r2SCAN+U gives VTaMg$_{2}$O$_{6}$ (No. 146) an average on-site IFC (Mg) of 166 N/m, an average on-site IFC (Ta) of 495 N/m, an average on-site IFC (V) of 293 N/m and an average on-site IFC (O) of 212 N/m.
r2SCAN meta-GGA gives Ba$_{2}$Na$_{3}$B$_{6}$O$_{12}$F (No. 176) an average on-site IFC (Na) of 58 N/m, an average on-site IFC (Ba) of 98 N/m, an average on-site IFC (B) of 653 N/m, an average on-site IFC (O) of 388 N/m and an average on-site IFC (F) of 61 N/m.
r2SCAN meta-GGA gives AgNa$_{3}$O$_{2}$ (No. 72) an average on-site IFC (Na) of 64 N/m, an average on-site IFC (Ag) of 151 N/m and an average on-site IFC (O) of 116 N/m.
r2SCAN meta-GGA gives KSbO3-type Ir$_{3}$La$_{3}$O$_{11}$ an average on-site IFC (La) of 170 N/m, an average on-site IFC (Ir) of 583 N/m and an average on-site IFC (O) of 193 N/m.
r2SCAN meta-GGA gives Al$_{2}$InN$_{3}$ (No. 9) an average on-site IFC (In) of 269 N/m, an average on-site IFC (Al) of 327 N/m and an average on-site IFC (N) of 301 N/m.
r2SCAN+U gives SrMnB$_{2}$O$_{6}$ (No. 148) an average on-site IFC (Sr) of 108 N/m, an average on-site IFC (Mn) of 478 N/m, an average on-site IFC (B) of 592 N/m and an average on-site IFC (O) of 335 N/m.
r2SCAN meta-GGA gives Mg$_{4}$Se$_{3}$S (No. 221) an average on-site IFC (Mg) of 65 N/m, an average on-site IFC (Se) of 101 N/m and an average on-site IFC (S) of 75 N/m.
r2SCAN+rVV10 predicts that Al$_{2}$SeS$_{2}$ (No. 109) has an average on-site IFC (Al) of 199 N/m, an average on-site IFC (Se) of 123 N/m and an average on-site IFC (S) of 173 N/m.